Computed values

Calculations on interstitial O adjacent to a Ti substitutional on Hf in monoclinic hafnium dioxide in P21/c, monoclinic (q = 0, 3-coordinate O site, point group C1) with PBEsol at r²SCAN's lattice yield a d(O–O) at the defect of 1.474 angstrom.
Calculations on an O atom (in C2H6AlO3; bonded to O and C; accepting an H bond from O) of the adsorbed product of the step O-AlMe2* + O3 → O-AlMe(CH2-OOOH)* (earlier: AlMe3 monomer binds at O-H and loses Me as CH4) on silanol-terminated SiO2 (α-cristobalite, (101) face) with 4.9 single ≡Si–OH sites per nm² (adsorbed at a surface density of 0.61 × 10¹⁴ per cm²) with r²SCAN+rVV10 (remark: the product may have lower forms) yield a bond length d(O-O) of 1.43 angstrom, an O-C bond distance of 1.46 angstrom, a hydrogen-bond distance to the H of the donor O–H group of 1.88 angstrom and a height z (z = 0 at the top heavy atom of the adsorbate-free surface) of 2.1 angstrom.
Calculations on a surface O atom (bonded to O and 3 Al; 3.6 Å below the adsorbate-free surface's top heavy atom) beside reacted XeF2 (split into Xe (with no bond to the surface) and 2 × F (on Al)) on amorphous Al2O3 with 7.2 F per nm² (coverage 0.90 per nm²) with r²SCAN+rVV10 (remark: one small patch, and a learned potential made the glass; the surface is metastable, as it has a lower form; other products may be lower) yield a bond length d(O-O) of 1.53 angstrom, a smallest bonded O–Al distance of 1.86 angstrom and a longest O-Al bond distance of 2.17 angstrom.
With r²SCAN, we obtain for interstitial O adjacent to a Zr substitutional on In in c-indium sesquioxide (charge state +1, C1 symmetry) a d(O–O) at the defect of 1.472 angstrom and a net spin magnetic moment of 0 μB.